First-principles data

Calculations on neutral interstitial copper (Cu_i) in GaPO2S2 (#1) (vs. pure elements, 36 atoms/cell) with DFT (r2SCAN) yield a ΔE_f of 2.19 eV.
Calculations on Te substituting for P in InGa3PAs3 (P3m1) (1 in 4) with DFT (r2SCAN) yield a cell parameter a of 4.091 Å, a unit cell dimension c of 13.38 Å, an average nearest-neighbor distance at the 4-coordinate dopant site of 2.771 Å and a per-atom volume change ΔV/V_0 of 3.191 %.
Calculations on TaPd2 (I4/mmm) with PBEsol+DMFT yield a theoretical band gap E_g of 0.00 eV.
Calculations on neutral calcium on the gold site (CaAu) in Ca3Mg2Au3 (#162) (vs. pure elements, 48 atoms/cell) with OFR2 (remark: doubtful: it includes the strain energy of another functional's geometry) yield a ΔE_f of 2.39 eV.
With hybrid DFT (HSE06), we obtain for a (10-10) film of SrLa2Cu6 (about 13 Å thick ({11-20} on the underlying hexagonal axes), with Ni for the outermost Cu) a work function of 3.16 eV.
With DFT (r2SCAN), we obtain for substitutional cadmium on the gallium site (CdGa) in Sr2RuGa6 (#147) (1 of 18 replaced) a cell parameter a of 6.055 Å, a unit cell dimension c of 5.844 Å, an average nearest-neighbor distance at the 3-coordinate dopant site of 2.827 Å and a per-atom volume change ΔV/V_0 of 1.348 %.
Calculations on substitutional bromine on the sulfur site (BrS) in Cu2CdSiS2Se2 (#5) (1 of 8 replaced) with DFT (r2SCAN) yield a cell parameter a of 11.93 Å, a unit-cell edge length b of 5.677 Å, a unit cell dimension c of 5.662 Å, an average nearest-neighbor distance at the 4-coordinate dopant site of 2.987 Å and a per-atom volume change ΔV/V_0 of 3.171 %.
Calculations on Zr3Rh2PdAlIn2 (#38) with DFT (r2SCAN) yield a formation energy of -0.81 eV per atom.
Calculations on Hf2TaNb3N6 (P3m1) with r²SCAN+rVV10 yield a mean density of states in a window of roughly ±0.4 eV centred on E_F of 0.248 states/eV per atom.
With hybrid DFT (HSE06), we obtain for Zr2Ta3Ge4(010) surface (#14) (3.5 Å thin film) a mean density of states in a window of roughly ±0.2 eV centred on E_F of 0.691 states/eV per atom.
Calculations on a sheet of Sn2TeSe6 with r²SCAN+D3(BJ) yield an EA of 5.03 eV.
With DFT (PBEsol), we obtain for ordered GaP0.2Sb0.8(010) surface (#44) (10.6 Å thin film) an IP of 4.53 eV.
Calculations on substitutional lead on the aluminum site (PbAl) (site 6 of 7) in InAl7P2As6 (#6) (1 of 14 replaced) with r²SCAN+rVV10 yield a substitution energy of 2.31 eV.
With hybrid DFT (HSE06), we obtain for the (0001) surface of Ca3WN3 (P63/m) (7.5 Å film) a work function of 2.71 eV.
Calculations on a neutral bromine-site vacancy (VBr) in CaInClBr2 (#63) (30-atom supercell) with rVV10 yield a net magnetic moment of the simulation cell (spin only) of 1 μ_B and a max. atomic spin moment m_s of 0.101 μ_B.
Calculations on a (010) film of Au5Cu (about 8 Å thick ({11-20} on the underlying hexagonal axes), with Pd for the outermost Au) with DFT (r2SCAN) yield a work function of 4.83 eV.